First-principles data

In2MoNaF6 (Fm-3m, #225) was studied in HISS, where its lowest optical phonon at the zone centre (negative if imaginary) equals -38.55 cm⁻¹. Within hybrid DFT (HSE06), Sn2Ru (I4/mcm, #140) ((100) in-plane biaxial strain of -1.6%) is found to have a lowest optical phonon at the zone centre (negative if imaginary) of 81.19 cm⁻¹. In4As3Sb (R3m, #160) was studied in PET-OMat-S (machine-learned potential), where its lowest optical phonon at the zone centre (negative if imaginary) equals 28.98 cm⁻¹. InPd2Mg (Fm-3m, #225) (lattice parameters set to TiPd2In values) was studied in DFT (r2SCAN), where its lowest optical phonon at the zone centre (negative if imaginary) equals 111.3 cm⁻¹. Within PET-OMat-S (machine-learned potential), TaV2Ru (F-43m) is found to have a lowest optical phonon at the zone centre (negative if imaginary) of 195.4 cm⁻¹. Within DFT (PBEsol), Sc4AsSb2Bi (P2/m, #10) ((001) in-plane biaxial strain of -3.6%) is found to have a lowest optical phonon at the zone centre (negative if imaginary) of 59.43 cm⁻¹. MoWSnS6 (Cm, #8) was studied in r²SCAN+rVV10, where its lowest optical phonon at the zone centre (negative if imaginary) equals 42.85 cm⁻¹. Within DFT (r2SCAN), CaPb3Se4 (Cmmm) is found to have a lowest optical phonon at the zone centre (negative if imaginary) of 37.85 cm⁻¹. Bi2O2Se (I4/mmm, #139) ((100) in-plane biaxial strain of +3%) was studied in DFT-LDA, where its lowest optical phonon at the zone centre (negative if imaginary) equals -36.74 cm⁻¹. Within hybrid DFT (HSE06), PbSrF6 (R-3, #148) (lattice parameters set to SrSnF6 values) is found to have a lowest optical phonon at the zone centre (negative if imaginary) of 45.41 cm⁻¹. GaSF (R3m, #160) (under 8 GPa) was studied in r²SCAN+D3(BJ), where its lowest optical phonon at the zone centre (negative if imaginary) equals 126.3 cm⁻¹. CdCu2GeSeSTe2 (Cm, #8) was studied in MACE-MPA-0 (machine-learned potential), where its lowest optical phonon at the zone centre (negative if imaginary) equals 46.43 cm⁻¹.